DFT results

HSE06 ΔSCF on r2SCAN+rVV10 geometries run on bare amorphous Al2O3, Br atom (bonded to Al of the surface) of reacted HBr (split into Br (on Al) and H (on O)), coverage 0.90 per nm² (remark: its lab check passed, but had no case like this; one small patch, and a learned potential made the glass; other products may be lower) finished: Br 3d5/2 binding energy (referenced to the vacuum level of the adsorbate-free surface, calibrated to one measured line) = 74.62 eV
HSE06 ΔSCF on r2SCAN+rVV10 geometries run on Ge(100)(2×1) with 0.5 ML OH and 0.5 ML H paired on each dimer, with OH confined to one side of the row, Br atom (no bond to the surface; accepting 2 H bonds from O) of reacted HBr (split into Br (with no bond to the surface) and H (on O)), adsorbed at a surface density of 0.78 × 10¹⁴ per cm² (remark: its lab check passed, but had no case like this; other products may be lower) finished: Br 3d5/2 binding energy (referenced to the vacuum level of the adsorbate-free surface, calibrated to one measured line) = 72.39 eV
r2SCAN ΔSCF on r2SCAN+rVV10 geometries run on clean m-ZrO2(-111), Br atom (in Br3Si; bonded to Si, and to Zr of the surface) of reacted SiBr4 (split into Br3Si (on O and Zr) and Br (on Zr)), adsorbed at a surface density of 0.75 × 10¹⁴ per cm² (remark: its lab check passed, but had no case like this; other products may be lower) finished: Br 3d5/2 binding energy (referenced to the vacuum level of the adsorbate-free surface, calibrated to one measured line) = 75.78 eV
HSE06 ΔSCF on r2SCAN+rVV10 geometries run on amorphous HfO2 with 6.7 F per nm², Br atom (bonded to H, and to Hf of the surface; donating an H bond to F) of intact adsorbed HBr, coverage 0.84 per nm² (remark: its lab check passed, but had no case like this; one small patch, and a learned potential made the glass; the surface is metastable, as it has a lower form; at best metastable, as a reacted form is lower; a bond of the surface opens) finished: Br 3d5/2 binding energy (referenced to the vacuum level of the adsorbate-free surface, calibrated to one measured line) = 75.82 eV
r2SCAN ΔSCF on r2SCAN+rVV10 geometries run on pristine Co(0001), Br atom (bonded to 3 Co of the surface; one of 3 alike) of reacted SiBr4 (split into BrSi (on Co) and 3 × Br (on Co)), adsorbed at a surface density of 1.19 × 10¹⁴ per cm² (remark: its lab check passed, but had no case like this; other products may be lower) finished: binding energy of the Br 3d5/2 photoemission line (zero at the Fermi level, calibrated using one measured line) = 68.96 eV
r2SCAN ΔSCF on r2SCAN+rVV10 geometries run on pristine Ir(111), Br atom (bonded to Ti) of intact adsorbed TiBr4, adsorbed at a surface density of 0.98 × 10¹⁴ per cm² (remark: its lab check passed, but had no case like this) finished: binding energy of the Br 3d5/2 photoemission line (zero at the Fermi level, calibrated using one measured line) = 68.08 eV